First-principles data

melt-quenched amorphous La0.34Hf0.31Ti0.19Al0.16O1.75
functional: r²SCAN
remark: a learned potential made the glass
dielectric constant κ (static): 20.8

amorphous Sn63In24Ga13 oxide
functional: r²SCAN
remark: a learned potential made the glass
dielectric constant κ (static): 14.3

melt-quenched amorphous Al0.61Zr0.31Hf0.08O1.7
functional: r²SCAN
remark: a learned potential made the glass
dielectric constant κ (static): 13.7

melt-quenched amorphous La0.84Zr0.16O1.58
functional: r²SCAN
remark: a learned potential made the glass
dielectric constant κ (static): 27.5

amorphous Si71La29 oxide
functional: r²SCAN
remark: a learned potential made the glass
dielectric constant κ (static): 9.60

amorphous Si83La17 oxide
functional: r²SCAN
remark: a learned potential made the glass
dielectric constant κ (static): 6.24

melt-quenched amorphous silicon magnesium oxynitride (Si0.63Mg0.37O0.575N0.703)
functional: r²SCAN
remark: a learned potential made the glass
dielectric constant κ (static): 9.05

melt-quenched amorphous Y0.49Hf0.28Ta0.23O1.87
functional: r²SCAN
remark: a learned potential made the glass
dielectric constant κ (static): 18.4

melt-quenched amorphous Se0.55Ge0.31Sb0.14
functional: r²SCAN
remark: a learned potential made the glass
dielectric constant κ (static): 20.6

melt-quenched amorphous Se0.64Sb0.17Te0.1Ge0.09
functional: r²SCAN
remark: a learned potential made the glass
dielectric constant κ (static): 20.5

melt-quenched amorphous La0.63Y0.37Ox
functional: r²SCAN
remark: a learned potential made the glass
dielectric constant κ (static): 22.6

amorphous In95Mg5 oxide
functional: r²SCAN
remark: a learned potential made the glass
dielectric constant κ (static): 15.3

amorphous Ge43As26Te31
functional: r²SCAN
remark: a learned potential made the glass
dielectric constant κ (static): 28.4

melt-quenched amorphous SnZnOx (Sn:Zn = 72:28)
functional: r²SCAN
remark: a learned potential made the glass
dielectric constant κ (static): 15.4

amorphous Si80Na20 oxide
functional: r²SCAN
remark: a learned potential made the glass
dielectric constant κ (static): 5.05

amorphous Sb28S42Se30
functional: r²SCAN
remark: a learned potential made the glass
dielectric constant κ (static): 17.8

amorphous Al82Y13Hf5 oxide
functional: r²SCAN
remark: a learned potential made the glass
dielectric constant κ (static): 10.7

melt-quenched amorphous Ta0.52Ba0.25Zr0.15Si0.08O2.01
functional: r²SCAN
remark: a learned potential made the glass
dielectric constant κ (static): 16.6

melt-quenched amorphous Ta0.54Hf0.31Si0.09Zr0.06O2.27
functional: r²SCAN
remark: a learned potential made the glass
dielectric constant κ (static): 17.9

melt-quenched amorphous Hf0.4Zr0.35Al0.25O1.88
functional: r²SCAN
remark: a learned potential made the glass
dielectric constant κ (static): 17.5

melt-quenched amorphous Si0.62Y0.38O1.81
functional: r²SCAN
remark: a learned potential made the glass
dielectric constant κ (static): 8.67

melt-quenched amorphous Hf0.67Si0.14Ba0.13Al0.06O1.84
functional: r²SCAN
remark: a learned potential made the glass
dielectric constant κ (static): 14.7

amorphous Zr90Hf10 oxide
functional: r²SCAN
remark: a learned potential made the glass
dielectric constant κ (static): 25.3

amorphous Sn59In33Ge8 oxide
functional: r²SCAN
remark: a learned potential made the glass
dielectric constant κ (static): 15.3

melt-quenched amorphous Al0.58Zr0.23Mg0.19O1.52
functional: r²SCAN
remark: a learned potential made the glass
dielectric constant κ (static): 13.0

melt-quenched amorphous Ta0.56Ti0.25Zr0.19O2.28
functional: r²SCAN
remark: a learned potential made the glass
dielectric constant κ (static): 21.7

melt-quenched amorphous Sn0.57Mg0.24In0.11Ga0.08O1.67
functional: r²SCAN
remark: a learned potential made the glass
dielectric constant κ (static): 14.5

melt-quenched amorphous Si0.56Ge0.36Ca0.08O1.92
functional: r²SCAN
remark: a learned potential made the glass
dielectric constant κ (static): 5.37

melt-quenched amorphous hafnium aluminum oxynitride (Hf0.54Al0.46O1.493N0.185)
functional: r²SCAN
remark: a learned potential made the glass
dielectric constant κ (static): 14.4

amorphous Hf55Si25Al20 oxynitride with 28% N
functional: r²SCAN
remark: a learned potential made the glass
dielectric constant κ (static): 16.4

melt-quenched amorphous Ge0.49S0.4Se0.11
functional: r²SCAN
remark: a learned potential made the glass
dielectric constant κ (static): 20.2

melt-quenched amorphous Si0.6Al0.23Y0.17O1.8
functional: r²SCAN
remark: a learned potential made the glass
dielectric constant κ (static): 6.51